Computed values

interstitial H in amorphous In-Al-Zn oxide (In:Al:Zn = 3:1:2), mean over samples by HISS (remark: a learned potential made the glass; not checked against measurements) -> position of the (+1/-1) defect level below the bottom of the conduction band (energetically most favourable site for each charge, hydride centres only at -1) -0.57 eV
α-Al2O3(0001) slab with a fluorinated surface holding 15.3 F per nm², ligand transfer F* + TiCl4 → Cl* + TiFCl3, which hands Cl to a top Al atom (originally bonded to 3 O and 3 F; already with 1 Cl in place of as many F), lateral cell area of 1.37 nm² by RPBE//r²SCAN+rVV10 (remark: not checked against measurements; a surface atom is also pulled from its site) -> reaction energy from the separated reactants to the adsorbed products, before desorption 1.58 eV
the gas-phase dissociative electron attachment e⁻ + MoOCl(OiPr) → MoOCl⁻ + OiPr by CCSD(T)//ωB97X-D3(BJ) (remark: not checked against measurements; some of this molecule's thresholds have a large triples correction; a ground state's spin is unsure) -> thermochemical threshold E_th(0 K) 2.79 eV
amorphous In-Zn-O with In:Zn = 5:1, O atom (bonded to 2 In and 2 Zn; 2.97 Å from the defect) at interstitial H (charge -1; as H on metal; nearest metals Zn at 1.7 Å, In at 2.0 Å, Zn at 2.5 Å, Zn at 3.2 Å and In at 3.3 Å) by HSE06 on r²SCAN geometries (remark: such values missed their lab check; a learned potential made the glass; usually not the lowest form at this charge) -> ¹⁷O QCC (C_Q) 1.16 MHz
Ir(111) surface with a 1/4 ML (2×2) oxygen overlayer in fcc hollow sites, S atom (bonded to 4 F, and to Ir of the surface) of intact adsorbed SF4, surface coverage 0.98 nm⁻² by r²SCAN ΔSCF on r²SCAN+rVV10 geometries (remark: not checked against measurements; at best metastable, as a reacted form is lower) -> work-function-corrected S 2p3/2 binding energy shift vs. S with 4 bonded F neighbours in SF4 vapour (Φ of the adsorbate-free surface added) -3.29 eV, initial-state S 2p3/2 binding energy shift (vs. S bound to 4 F in gaseous SF4, work function of the adsorbate-free surface added) 0.95 eV, final-state (FS) term of the S 2p3/2 CLS (ref. S bound to 4 F in SF4 gas, adsorbate-free surface WF added) -4.24 eV
initially bare Au(111), after adsorbing 10.3 F per nm², 0.87 nm² cell by RPBE//r²SCAN+rVV10 (remark: a rebuilt layer, which a real surface needn't reach; r2SCAN+rVV10 missed its lab check on level shifts) -> work function Φ 6.45 eV, change in work function from the unmodified surface 1.46 eV
wurtzite-type AlN with beryllium substituted on 12.5% and titanium on 12.5% of the cation sites, zero stress, single Al36Be6Ti6N48 SQS, lowest-energy unconstrained switching path found, 48 f.u. reversed by r²SCAN+rVV10 -> volume per cation at the transition state 20.88 Å³, axial ratio c/a at the transition state 1.592, calculated band-gap energy (at the transition state) 1.81 eV
interstitial O atom in the vicinity of the a-ZrO2/a-Al2O3 interface, 2.7 Å into amorphous Al2O3 from interface 1, bonded to 1 Al + 1 O at charge +2 and to 2 Al + 1 Zr at charge -2 by TASK (remark: one site in one model; shallow levels aren't counted; its depth differs with its charge) -> lowest-formation-energy charge state with the Fermi level at the valence band edge of amorphous ZrO2 2 e, equilibrium charge state at E_F = E_C in a-ZrO2 -2 e
amorphous In-Ga-Zn oxide (In:Ga:Zn = 1:1:2), Zn atom (bonded to 5 O; 2.68 Å from the defect) at an O vacancy (charge +2; the missing O was bonded to 4 Zn; nearest metals Zn at 1.9 Å, Zn at 2.2 Å, Zn at 2.4 Å, Zn at 2.7 Å and Zn at 2.9 Å) by HSE06 on r²SCAN geometries (remark: such values missed their lab check; a learned potential made the glass) -> ⁶⁷Zn C_Q 14.8 MHz
InGaZnO4 (indium gallium zinc oxide) (P2/m), complex formed by N replacing O and Sn replacing In, cation-ordered cell, In site with 6 O neighbours (mean In–O 2.19 Å), O site with 1 Ga + 3 In neighbours (mean 2.15 Å), total moment 1 μB at q = +1 and 0 μB at q = 0 by HISS + one-dimensional multiphonon theory with HSE06 coupling (remark: the pair isn't bound at some charges; such values missed their lab check badly, and real capture can be far faster) -> hole capture cross section by direct multiphonon emission at 300 K for the defect in charge state 0 2.4e-15 cm²
diamond cubic elemental silicon (Fd-3m), complex formed by a substitutional Te dopant and a substitutional Zn dopant, charge +1, spin 1/2, about Cs symmetry, nucleus: Si with 4 Si at 2.36 to 2.37 Å, 2.36 Å from the atom with the most spin, mean of 2 alike by HSE (remark: probably depends on the cell's size; the isotropic part lacks core polarization) -> Fermi-contact hyperfine coupling a for silicon-29 -3.43 MHz, anisotropic part b of the silicon-29 hyperfine interaction (where A∥ = a + 2b) -4.92 MHz
amorphous Ga-Zn-O with Ga:Zn = 1:1, H atom (of a hydroxyl; nearest O at 0.982 and 1.96 Å; its O has Ga at 1.89 Å (which has 4 O), Ga at 1.92 Å (4 O)) at interstitial H (charge +1; as a hydroxyl; nearest metals Ga at 2.4 Å, Ga at 2.5 Å, Ga at 2.6 Å, Zn at 2.9 Å and Zn at 3.1 Å) by LAK on r²SCAN geometries (remark: such values missed their lab check, which had only other elements; a learned potential made the glass; includes a lasting rearrangement of the glass) -> ²H quadrupolar coupling constant (C_Q) 0.241 MHz, EFG asymmetry parameter η 0.09
amorphous SiO2 slab bearing 4.1 OH per square nanometer of surface, band of the symmetric C-H stretch of CH3 bonded to N (one mode per cell) at the reacting site after the step (O)2Hf(NEtMe)2* + H2O → (O)2Hf(NEtMe)(OH)* + HNEtMe (earlier: Hf(NEtMe)4 binds at O-H and loses NEtMe as HNEtMe, then the grafted group loses NEtMe as HNEtMe to another O-H), lateral cell size 1.5 nm² by r²SCAN+rVV10 (remark: not checked against measurements; one small patch, and a learned potential made the glass; the product may have lower forms) -> surface-normal component of the infrared intensity per cell 1.1 km/mol
one C atom replacing Si in the vicinity of the SiO2/4H-SiC(11-20) interface, 2.0 Å into the amorphous SiO2 from interface 2, at a site bonded to 1 C + 3 O, Fermi level at the VBM of 4H-SiC, against graphite and Si by HSE (remark: one site in one model; not checked against measurements) -> defect formation energy in charge state +1 5.34 eV, defect formation energy in charge state 0 6.48 eV
CO on S's site in free-standing monolayer 1T-HfS2 by r²SCAN+rVV10 (remark: the same atoms are lower as another defect; one charge is never the lowest in HSE06 (negative U); such values missed their lab check) -> (+1/0) level relative to the valence band maximum 0.54 eV, (+1/0) level's depth below the conduction band minimum 1.08 eV, CTL (+1/0) w.r.t. vacuum -6.17 eV
amorphous SnO2, reaction Sn-O + HBr → Sn-Br + H-O of one molecule with one Sn-O bond, at one 2.17 Å bond picked as typical, with the attacked Sn bonded to 6 O, and the leaving O to 3 Sn at angles of 101° and 106° to the bond by r²SCAN+rVV10 (remark: this method missed its lab check on reaction energies; a learned potential made the glass; other bonds change too; the search is unsure in glasses with a metal; the molecule falls apart with no barrier) -> Gibbs free energy of reaction at 25 °C with each gas at 1 bar 2.08 eV, Gibbs free energy of reaction at 400 °C with each gas at 1 bar 2.71 eV, Gibbs free energy of reaction at 900 °C with each gas at 1 bar 3.54 eV
ordered In0.5Al0.5P (P-4m2), La replacing Al by r²SCAN -> Q_Bader(La), q = 0 1.71 e
CH3C(C)CH adsorbed on Al/Cu-terminated θ-CuAl2(101) by rev-vdW-DF2 -> shortest adsorbate-to-substrate C–Al bond distance 1.97 Å, shortest adsorbate-to-substrate C–Cu bond distance 2.16 Å, longest intra-adsorbate C-C bond length 1.51 Å, C-H bond length of the adsorbed species 1.10 Å
surface-bound Al(CH3CH(CH2)CH3)F on the (10-11) facet of Ni2Al3 terminated by aluminum atoms by RPBE//rev-vdW-DF2 (remark: the same calculation in rev-vdW-DF2 missed its lab check) -> ΔE_form (ref. Al(s), CH4(g), HF(g), H2(g)) 1.18 eV
(La, N) co-substituted perovskite BaTiO3 (1 La on Ba sites and 1 N on O sites per 8 formula units), energetically preferred among the configurations studied, no residual stress, space group No. 8 (Cm), a ≤ b ≤ c (pseudocubic), monodomain at 0 K with strain held fixed by r²SCAN+rVV10 with PBEsol's Born charges and ε∞ (remark: this method missed its lab check; the cell is polar, so this may be a frozen ferroelectric's response) -> ⟨ε_s⟩ 92.5, static k-value in the a direction 117, total (electronic + ionic) dielectric constant along b 117, c-axis static κ 42.7
amorphous In-Ga-Zn oxide (In:Ga:Zn = 1:3:6), O atom (bonded to 3 Ga; 2.84 Å from the defect) at an O vacancy holding one H (charge +1; as H on metal; the missing O was bonded to 1 Ga and 3 Zn; nearest metals Ga at 1.8 Å, Zn at 2.0 Å, Zn at 2.3 Å, Zn at 2.8 Å and Ga at 3.4 Å) by r²SCAN (remark: such values missed their lab check; a learned potential made the glass) -> ¹⁷O QCC (C_Q) 4.32 MHz, EFG asymmetry parameter η 0.56
hydroxyl-covered β-Ga2O3(010) surface bearing 5.8 terminal and 5.8 bridging OH groups nm⁻², reaction O-In(NMe2)2* + H2O → O-In(NMe2)(OH)* + HNMe2 (co-reactant's ligand exchange; following O-H* + In(NMe2)3 → O-In(NMe2)2* + HNMe2; the grafted In is bonded to one O and two OH of the surface), 1.37 nm² slab cell by HSE06-D3(BJ)//r²SCAN+rVV10 (remark: not checked against measurements; other bonds change too) -> reaction energy from separated reactants to separated products 0.09 eV, energy cost of desorbing the gaseous product from the surface 1.10 eV
Sc at the Σ5 (310)[001] symmetric tilt grain boundary in bcc Mo, substituting for Mo, 1.27 solute atoms per nm² by PBEsol + Landauer transport (remark: the same calculation in r2SCAN missed its lab check on pure metals' clean boundaries; may not be converged) -> additional specific resistance due to the solute 0.129 fΩ m², area-normalized resistance 0.767 fΩ m², average probability of electron reflection 49.2 %, Landauer–Büttiker conductance per unit area 0.6422 ×10¹⁵ S/m²
N on Si's site near the interface of pseudomorphic Si0.75Ge0.25 on Si(001), 2.4 Å into the Si0.75Ge0.25 from interface 1, at a site bonded to 4 Si, Fermi level at the VBM of Si0.75Ge0.25, against N2 molecules and Si by HISS (remark: one site in one model; not checked against measurements) -> defect formation energy in charge state +1 1.66 eV, defect formation energy in charge state 0 1.84 eV, defect formation energy in charge state -1 2.73 eV
Si40O40N18C10H14 model of amorphous SiOCN with 11 at.% hydrogen, reaction Si-O + H2S → Si-SH + H-O of one molecule with one Si-O bond, at one 1.68 Å bond picked for a low product, with the attacked Si bonded to 2 O, 1 N and 1 C, and the leaving O to 2 Si at an angle of 153° to the bond by r²SCAN+rVV10 (remark: not checked against measurements; the glass is a bond-switching model) -> ΔE(free molecule + empty glass → pre-reaction complex) -0.64 eV
amorphous Ga-Zn oxide (Ga:Zn = 1:5), Zn atom (neighbours O at 1.86, 1.90 and 1.99 Å; nearest metal Zn at 2.85 Å; 2.22 Å from the defect) at an O vacancy (charge +2; the missing O was bonded to 1 Ga and 3 Zn; nearest metals Zn at 2.2 Å, Zn at 2.4 Å, Zn at 2.8 Å, Ga at 2.9 Å and Ga at 3.1 Å) by HSE06 ΔSCF on r²SCAN geometries (remark: not checked against measurements; a learned potential made the glass; includes a lasting rearrangement of the glass; without the cell's charged background, about 0.2 eV higher per unit of positive charge) -> Zn 2p core-level shift (CLS) from the mean Zn binding energy in the pristine film 1.43 eV
m-HfO2(001) on a-SiO2, Hf atom (bonded to 5 O at 1.98 to 2.26 Å and 1 Hf at 3.23 Å; 1.8 Å from the defect's centre; 1.6 Å into the monoclinic HfO2 from the interface) at an O vacancy (charge 0; 0.8 Å into the monoclinic HfO2 from the interface) in a stack by HSE06 ΔSCF (remark: atoms' shifts narrowly missed their lab check; one small model of the interface; the frozen core made Hf's shifts 21% too large in test molecules) -> ΔE_B(Hf 4f) relative to the average inside defect-free monoclinic HfO2 -0.46 eV
Si/Ti-terminated TiSi(210) with one Si atom 5.0 Å below the surface replaced by Pt, unit-cell axes b < c < a by r²SCAN+rVV10 on rescaled rev-vdW-DF2 geometries (remark: the same calculation in rev-vdW-DF2 missed its lab check on pure metals) -> substitution energy of Pt for Si relative to bulk Pt and bulk Si 0.42 eV
gas-phase dissociation AsMe2(SiMe3) → AsMe2 + SiMe3 by r²SCAN-D4//ωB97X-D3(BJ) (remark: not checked against measurements) -> ΔE_diss(0 K) 2.65 eV
ZrSi2(s) growth from the gas-phase reactants ZrF4 + 2 Si2Cl6 + 6 H2 with 2 SiF2 and 12 HCl as gaseous by-products by RPBE//rev-vdW-DF2 (remark: this method missed its lab check, putting depositions too far uphill) -> reaction energy (electronic) 10.82 eV, Gibbs free energy change at 200 °C for gaseous reactants and products each at 1 bar 7.01 eV, Gibbs free energy change at 300 °C for gaseous reactants and products each at 1 bar 6.24 eV, Gibbs free energy change at 400 °C for gaseous reactants and products each at 1 bar 5.48 eV
amorphous Ga-Zn oxide (Ga:Zn = 5:1), O atom (bonded to 3 Ga; 2.19 Å from the defect) at an O vacancy (charge +2; the missing O was bonded to 2 Ga and 1 Zn; nearest metals Zn at 2.2 Å, Ga at 2.4 Å, Ga at 2.9 Å, Zn at 3.3 Å and Ga at 3.3 Å) by LAK on r²SCAN geometries (remark: such values missed their lab check; a learned potential made the glass; includes a lasting rearrangement of the glass) -> ¹⁷O QCC (C_Q) 3.82 MHz
AlAs (F-43m), in compression along [100], other stresses relaxed by GGA-PBEsol -> compressive true stress σ_true at 12% compressive strain 5.79 GPa, compressive true stress σ_true at 14% compressive strain 6.29 GPa, compressive true stress σ_true at 16% compressive strain 6.67 GPa, compressive true stress σ_true at 18% compressive strain 6.89 GPa, compressive true stress σ_true at 20% compressive strain 6.98 GPa, compressive true stress σ_true at 22% compressive strain 6.94 GPa